Task: estimate the r2SCAN+U result for Ba2Co(AsO4)2 (space group P-1).
Answer: number of 4p electrons per arsenic atom in filled states 1.2, mean energy of the filled arsenic 4p states measured from the valence band edge -4.87 eV, number of 2p electrons per oxygen atom in filled states 5.1 and mean energy of the filled oxygen 2p states measured from the valence band edge -2.63 eV

Task: estimate the r2SCAN+rVV10 result for trigonal CsLaMgI6 (space group P312).
Answer: number of 5p electrons per cesium atom in filled states 6.0, mean energy of the filled cesium 5p states measured from the valence band edge -6.98 eV, number of 5d electrons per lanthanum atom in filled states 1.7, number of 4f electrons per lanthanum atom in filled states 0.2, mean energy of the filled lanthanum 4f states measured from the valence band edge -0.50 eV and number of 5p electrons per iodine atom in filled states 5.5

Task: estimate the r²SCAN result for tetragonal ordered Y4Sn2.5Ge0.5 (space group I-4).
Answer: number of 4d electrons per yttrium atom in filled states 2.0, normalized first moment of the occupied Y 4d projected density of states about EF -2.19 eV, number of 5s electrons per tin atom in filled states 1.4, normalized first moment of the occupied Sn 5s projected density of states about EF -7.53 eV, number of 5p electrons per tin atom in filled states 3.2 and normalized first moment of the occupied Sn 5p projected density of states about EF -2.12 eV

Task: estimate the r²SCAN result for hexagonal LaAuSi (space group P-6m2).
Answer: number of 5d electrons per lanthanum atom in filled states 2.0, normalized first moment of the occupied La 5d projected density of states about EF -2.49 eV, number of 4f electrons per lanthanum atom in filled states 0.2, normalized first moment of the occupied La 4f projected density of states about EF -1.86 eV, number of 5d electrons per gold atom in filled states 9.5 and normalized first moment of the occupied Au 5d projected density of states about EF -5.33 eV

Q: What does r²SCAN give for orthorhombic MoFeAs2 (space group Pmc21)?
A: The number of 4d electrons per molybdenum atom in filled states is 5.5, the normalized first moment of the occupied Mo 4d projected density of states about EF is -2.88 eV, the number of 3d electrons per iron atom in filled states is 6.8, the normalized first moment of the occupied Fe 3d projected density of states about EF is -2.86 eV, the number of 4s electrons per arsenic atom in filled states is 1.6 and the normalized first moment of the occupied As 4s projected density of states about EF is -11.98 eV.

Q: What does r2SCAN+U give for eldfellite (sodium ferric sulfate)?
A: The number of 3d electrons per iron atom in filled states is 5.6, the mean energy of the filled iron 3d states measured from the valence band edge is -6.03 eV, the number of 3p electrons per sulfur atom in filled states is 1.2, the mean energy of the filled sulfur 3p states measured from the valence band edge is -6.24 eV, the number of 2p electrons per oxygen atom in filled states is 4.9 and the mean energy of the filled oxygen 2p states measured from the valence band edge is -3.05 eV.

Q: What does r²SCAN give for LaNi3Ga4 (space group P4/mmm)?
A: The number of 5d electrons per lanthanum atom in filled states is 2.3, the normalized first moment of the occupied La 5d projected density of states about EF is -2.49 eV, the number of 4f electrons per lanthanum atom in filled states is 0.2, the normalized first moment of the occupied La 4f projected density of states about EF is -1.63 eV, the number of 3d electrons per nickel atom in filled states is 8.9 and the normalized first moment of the occupied Ni 3d projected density of states about EF is -1.92 eV.

Task: estimate the r²SCAN result for orthorhombic Hf6Zn5Al (space group Immm).
Answer: number of 5d electrons per hafnium atom in filled states 3.5, normalized first moment of the occupied Hf 5d projected density of states about EF -2.27 eV, number of 3d electrons per zinc atom in filled states 9.9, normalized first moment of the occupied Zn 3d projected density of states about EF -7.69 eV, number of 3p electrons per aluminum atom in filled states 2.7 and normalized first moment of the occupied Al 3p projected density of states about EF -3.08 eV

Task: estimate the r²SCAN result for cubic Li2AuSb (space group F-43m).
Answer: number of 5d electrons per gold atom in filled states 9.8, normalized first moment of the occupied Au 5d projected density of states about EF -5.73 eV, number of 5s electrons per antimony atom in filled states 1.7, normalized first moment of the occupied Sb 5s projected density of states about EF -10.60 eV, number of 5p electrons per antimony atom in filled states 4.3 and normalized first moment of the occupied Sb 5p projected density of states about EF -4.02 eV

Task: estimate the r2SCAN+rVV10 result for tetragonal BaZrSe2S (space group P4/mmm).
Answer: number of 5p electrons per barium atom in filled states 6.0, mean energy of the filled barium 5p states measured from the valence band edge -13.32 eV, number of 4d electrons per zirconium atom in filled states 2.8, number of 4p electrons per selenium atom in filled states 4.9, mean energy of the filled selenium 4p states measured from the valence band edge -2.34 eV and number of 3p electrons per sulfur atom in filled states 4.9

Q: What does r2SCAN+rVV10 give for orthorhombic KLiAg2I4 (space group I222)?
A: The number of 3p electrons per potassium atom in filled states is 6.0, the mean energy of the filled potassium 3p states measured from the valence band edge is -13.85 eV, the number of 4d electrons per silver atom in filled states is 9.9, the mean energy of the filled silver 4d states measured from the valence band edge is -3.59 eV, the number of 5p electrons per iodine atom in filled states is 5.6 and the mean energy of the filled iodine 5p states measured from the valence band edge is -2.39 eV.

Task: estimate the r²SCAN result for VNi3Pd2 (space group Cmmm).
Answer: number of 3d electrons per vanadium atom in filled states 3.8, normalized first moment of the occupied V 3d projected density of states about EF -2.64 eV, number of 3d electrons per nickel atom in filled states 8.8, normalized first moment of the occupied Ni 3d projected density of states about EF -1.82 eV, number of 4d electrons per palladium atom in filled states 9.3 and normalized first moment of the occupied Pd 4d projected density of states about EF -3.73 eV

Task: estimate the r2SCAN+rVV10 result for orthorhombic BaMg2Sb2 (space group Pnma).
Answer: number of 5p electrons per barium atom in filled states 6.0, mean energy of the filled barium 5p states measured from the valence band edge -13.77 eV, number of 5s electrons per antimony atom in filled states 1.8, mean energy of the filled antimony 5s states measured from the valence band edge -8.75 eV, number of 5p electrons per antimony atom in filled states 5.0 and mean energy of the filled antimony 5p states measured from the valence band edge -1.80 eV

Task: estimate the r2SCAN+rVV10 result for (ClO2)RuF6 (space group P2/c).
Answer: number of 4d electrons per ruthenium atom in filled states 5.2, mean energy of the filled ruthenium 4d states measured from the valence band edge -4.20 eV, number of 3p electrons per chlorine atom in filled states 2.4, mean energy of the filled chlorine 3p states measured from the valence band edge -7.82 eV, number of 2p electrons per oxygen atom in filled states 4.2 and mean energy of the filled oxygen 2p states measured from the valence band edge -4.27 eV

Task: estimate the r²SCAN result for tetragonal BaNiRhAs2 (space group I-4m2).
Answer: number of 5p electrons per barium atom in filled states 6.0, normalized first moment of the occupied Ba 5p projected density of states about EF -14.05 eV, number of 3d electrons per nickel atom in filled states 8.9, normalized first moment of the occupied Ni 3d projected density of states about EF -2.06 eV, number of 4d electrons per rhodium atom in filled states 8.4 and normalized first moment of the occupied Rh 4d projected density of states about EF -3.16 eV

Task: estimate the r²SCAN result for tetragonal Ti5SiSb2 (space group I4/mcm).
Answer: number of 3d electrons per titanium atom in filled states 3.1, normalized first moment of the occupied Ti 3d projected density of states about EF -1.60 eV, number of 3p electrons per silicon atom in filled states 3.1, normalized first moment of the occupied Si 3p projected density of states about EF -3.67 eV, number of 5s electrons per antimony atom in filled states 1.5 and normalized first moment of the occupied Sb 5s projected density of states about EF -10.51 eV

Q: What does r²SCAN give for trigonal Eu2O2(CN2) (space group P-3m1)?
A: The number of 5d electrons per europium atom in filled states is 1.2, the normalized first moment of the occupied Eu 5d projected density of states about EF is -3.25 eV, the number of 4f electrons per europium atom in filled states is 6.2, the normalized first moment of the occupied Eu 4f projected density of states about EF is -1.41 eV, the number of 2p electrons per carbon atom in filled states is 1.9 and the normalized first moment of the occupied C 2p projected density of states about EF is -5.03 eV.

Q: What does r2SCAN+U give for Sr4Mn3Ge3O15 (space group P63/m)?
A: The number of 2p electrons per oxygen atom in filled states is 5.1 and the normalized first moment of the occupied O 2p projected density of states about EF is -3.75 eV.

Q: What does r2SCAN+rVV10 give for monoclinic BaAgBiSe3 (space group P21/m)?
A: The number of 4d electrons per silver atom in filled states is 9.9, the mean energy of the filled silver 4d states measured from the valence band edge is -3.67 eV, the number of 5p electrons per barium atom in filled states is 6.0, the mean energy of the filled barium 5p states measured from the valence band edge is -12.94 eV, the number of 6s electrons per bismuth atom in filled states is 2.0 and the mean energy of the filled bismuth 6s states measured from the valence band edge is -10.37 eV.

Task: estimate the r²SCAN result for orthorhombic Hf3GeAs2 (space group Immm).
Answer: number of 5d electrons per hafnium atom in filled states 3.0, normalized first moment of the occupied Hf 5d projected density of states about EF -3.61 eV, number of 4s electrons per germanium atom in filled states 1.3, normalized first moment of the occupied Ge 4s projected density of states about EF -9.62 eV, number of 4p electrons per germanium atom in filled states 3.2 and normalized first moment of the occupied Ge 4p projected density of states about EF -3.28 eV

Q: What does r2SCAN+rVV10 give for monoclinic CsBaHgBr5 (space group C2/c)?
A: The number of 5p electrons per cesium atom in filled states is 6.0, the mean energy of the filled cesium 5p states measured from the valence band edge is -6.33 eV, the number of 5p electrons per barium atom in filled states is 6.0, the mean energy of the filled barium 5p states measured from the valence band edge is -11.00 eV, the number of 5d electrons per mercury atom in filled states is 10 and the mean energy of the filled mercury 5d states measured from the valence band edge is -5.23 eV.

Task: estimate the r²SCAN result for tetragonal Pd4B (space group I41/amd).
Answer: number of 4d electrons per palladium atom in filled states 9.2, normalized first moment of the occupied Pd 4d projected density of states about EF -2.84 eV, number of 2p electrons per boron atom in filled states 2.2 and normalized first moment of the occupied B 2p projected density of states about EF -4.96 eV

Task: estimate the r²SCAN result for orthorhombic CaSn4 (space group Imma).
Answer: number of 5s electrons per tin atom in filled states 1.6, normalized first moment of the occupied Sn 5s projected density of states about EF -6.89 eV, number of 5p electrons per tin atom in filled states 2.6 and normalized first moment of the occupied Sn 5p projected density of states about EF -2.99 eV

Q: What does r²SCAN give for tetragonal Fe8As (space group I4/mmm)?
A: The number of 3d electrons per iron atom in filled states is 6.8, the normalized first moment of the occupied Fe 3d projected density of states about EF is -2.65 eV, the number of 4s electrons per arsenic atom in filled states is 1.7, the normalized first moment of the occupied As 4s projected density of states about EF is -12.66 eV, the number of 4p electrons per arsenic atom in filled states is 4.0 and the normalized first moment of the occupied As 4p projected density of states about EF is -5.47 eV.